Calculated properties

According to r²SCAN, the C–C complex (C<sub>N</sub>–C<sub>Si</sub>) in β-Si<sub>3</sub>N<sub>4</sub> (charge +1, C1 symmetry, atom: the defect's C nearest to C, with 1 C, 1 N and 2 Si as neighbours) (remark: the structure may be metastable in r2SCAN) has an on-site force constant along the stiffest axis (all other atoms fixed) of 29.7 eV/Å², a self-force constant along the middle principal axis with the rest of the lattice frozen of 25.7 eV/Å² and an on-site force constant along the softest direction (all other atoms fixed) of 8.89 eV/Å². According to r2SCAN+rVV10, a shorted capacitor of wurtzite AlN (0001) between Nb(110) electrodes (8 cation planes thick, bcc Nb strained to fit the film, abrupt single-domain model) (remark: not checked against measurements) has a lower principal value of the electrode's lattice-mismatch strain when fitted to the film (positive if stretched) of -3.7 % and a maximum in-plane principal strain applied to the electrode to match the film (positive for tension) of 0.1 %. According to r2SCAN+rVV10, the band of the Ge-H stretch of GeH bonded to two Ge and Si (one mode per cell) at the reacting site before the step Si-H* + Hf(NMe2)4 → Si-Hf(NMe2)3* + HNMe2 on Si<sub>0.5</sub>Ge<sub>0.5</sub>(100)-(2×1) with the single dangling bond of every dimer atom passivated by H (1.2 nm² cell) (remark: one random arrangement of the alloy) has an average bond length for the stretching mode of 1.541 Å and an axial component of the bond's Cartesian interatomic force constant of 15.0 eV/Å². At the HSE06 ΔSCF on r2SCAN+rVV10 geometries level, a Hf atom (in C9H24HfN3; bonded to 3 N, and to 3 O of the surface) of the adsorbed product of the step Hf(NEtMe)4 → Hf(NEtMe)3* + NEtMe* on HfO<sub>2</sub>(-111) (monoclinic, clean surface) (coverage 0.76 per nm²) (remark: its lab check passed, but had no case like this; its calibration, in a metal, may not carry over; the product may have lower forms; less sure for a transition metal in a compound) shows a Hf 4f7/2 binding energy (referenced to the vacuum level of the adsorbate-free surface, calibrated to one measured line) of 21.17 eV. According to rev-vdW-DF2//r2SCAN+rVV10, the reaction Hf(CH3)2* + F* + Al(CH3)3(g) → Hf(CH3)3* + AlF(CH3)2(g) at the added Hf atom (originally bonded to 6 F) on HfF<sub>4</sub>(100) slab with one more HfF<sub>4</sub> unit (1.52 nm² cell) (remark: not checked against measurements) has a reaction energy of the ligand's uptake of 0.16 eV. At the HSE06 on r2SCAN+rVV10 geometries level, polar orthorhombic (Pca21) Hf0.75Zr0.25O2 with uncompensated vacancies on 3.12% of the O sites (stress-free, one quasi-random Hf24Zr8O62 cell, lowest unconstrained path found for polarization reversal in 32 formula units) (remark: not checked against measurements; a path that begins at a vacancy wasn't tried) shows a polarization switching barrier of 65.4 meV per formula unit. According to harmonic transition-state theory on rev-vdW-DF2, the reaction CF3C(O)CC(CF)O* → CC(O)CC(CF3)O* + F* on Al-terminated θ-CuAl2(001) (remark: this method missed its lab check on barriers; the surface itself rearranges) has a log10 k<sub>fwd</sub> (s⁻¹) at 200 °C of 10.2, a log10 k<sub>fwd</sub> (s⁻¹) at 300 °C of 10.7, a log10 k<sub>fwd</sub> (s⁻¹) at 400 °C of 11.1 and a log10 of the backward rate constant in site⁻¹ s⁻¹ at 300 °C and unit coverages of -6.3. At the RPBE//r2SCAN+rVV10 level, the etch step (*O)SiF3 + HF(g) + HF(g) → *OH + HF(g) + SiF4(g) (HF breaking the last Si-O back bond, with a second HF as the proton's relay; once the site has reacted with 2 HF) on amorphous SiO<sub>2</sub> surface with an OH density of 4.1 nm⁻² (at a site where one Si atom starts bonded to F at 1.57, F at 1.57, F at 1.57, O at 1.59 Å, 1.45 nm² cell) (remark: r2SCAN+rVV10 missed its lab check on barriers; a higher saddle may lie on the way; a lower path may exist; one patch of a glass that a learned potential made; one site of one small amorphous model; the surface is metastable, as it has a lower form) shows an activation energy from the adsorbed state of 1.67 eV, an E<sub>TS</sub> − E<sub>separated</sub> reactants of 0.88 eV, an E<sub>a</sub>,rev (from the adsorbed products) of 0.99 eV and an overall barrier including desorption (largest rise from any state to a later one) of 1.67 eV. According to RPBE, AlNi [Pm-3m] (in hydrostatic tension) has a hydrostatic stress σ<sub>h</sub> (tension positive) at 0.8% average linear strain of 3.39 GPa, a hydrostatic stress σ<sub>h</sub> (tension positive) at 2% average linear strain of 7.80 GPa, a hydrostatic stress σ<sub>h</sub> (tension positive) at 4% average linear strain of 13.6 GPa, a hydrostatic stress σ<sub>h</sub> (tension positive) at 6% average linear strain of 17.8 GPa and a hydrostatic stress σ<sub>h</sub> (tension positive) at 8% average linear strain of 20.7 GPa. According to DD-RSH-CAM, C replacing O (C<sub>O</sub>) in ordered Hf<sub>0.5</sub>Zr<sub>0.5</sub>O<sub>2</sub> [Cmmm] (on the 4g site with 1 Hf + 2 Zr neighbours at a mean 2.10 Å) (remark: a further charge may be stable) has an upper limit of the stable charge-state range of 4 e and a lowest thermodynamically stable charge state of -2 e. According to a collision-limit estimate on PBE0-D3(BJ), the gas-phase reaction ZrCl3(OSiMe3) → ZrCl3 + OSiMe3 (remark: not checked against measurements) has a common logarithm of an upper bound on the high-pressure-limit rate constant in s⁻¹ at 200 °C of -41.0, a common logarithm of an upper bound on the high-pressure-limit rate constant in s⁻¹ at 300 °C of -30.5 and a common logarithm of an upper bound on the high-pressure-limit rate constant in s⁻¹ at 400 °C of -23.1. At the DD-PBE0 level, fluorine interstitial (F_i) in a-In-Ga-Zn-O with In:Ga:Zn = 1:1:4 (at a site where it rests at charge -1 as a fluoride ion, with F bonded to Ga at 2.00 Å, Zn at 2.14 Å, Zn at 2.50 Å, Fermi level at the conduction band minimum, against ½F2) (remark: a learned potential made the glass; not checked against measurements; one site in one model) shows a formation energy in charge state -1 of -3.51 eV. According to optB88-vdW//rev-vdW-DF2, the elementary step SiH<sub>4</sub>* + * → SiH<sub>3</sub>* + H* on Cu(111) (remark: not checked against measurements) has a surface reaction energy ΔE, each adsorbate in its own cell of -0.45 eV. According to HSE06, Sb replacing Ga (Sb<sub>Ga</sub>) in ZnGaInO<sub>4</sub> [P2/m] (Ga and Zn ordered in rows, charge +1, spin 1/2, about Cs symmetry, nucleus: Ga with 4 O at 1.87 to 1.91 Å, 3.28 Å from the atom with the most spin) (remark: this charge is never the stable one) has a ⁶⁹Ga quadrupole coupling constant of -11.5 MHz, a η of 0.35, a Voronoi spin population of the atom of 0.004 electrons, a net s-electron spin within the atom's projector augmented-wave sphere of 0.002 electrons, a p contribution to the site's PAW-sphere spin magnetisation of 0.001 electrons and a d contribution to the site's PAW-sphere spin magnetisation of 0.001 electrons. According to HSE06, chlorine substituting for oxygen in amorphous indium zinc oxide with In:Zn = 5:1 (at an O site originally bonded to Zn at 2.04 Å, In at 2.27 Å, In at 2.32 Å, In at 2.43 Å, In at 2.53 Å) (remark: a learned potential made the glass; not checked against measurements; one site in one model) has a reaction energy for filling the oxygen vacancy with ½Cl<sub>2</sub> (charge state +2 → +1, Fermi level at the CBM, negative if favorable) of -1.38 eV. According to r2SCAN+rVV10, Sr-substituted polar orthorhombic HfO<sub>2</sub> with Sr on 3.12% of cation sites and 1.56% of the O sites vacant to compensate it (clamped to the polar phase's (001) plane at +3% biaxial strain, in its own lowest orientation, one quasi-random Hf31SrO63 cell) (remark: not checked against measurements) has a calculated E<sub>g</sub> (counting any defect levels) of 4.21 eV.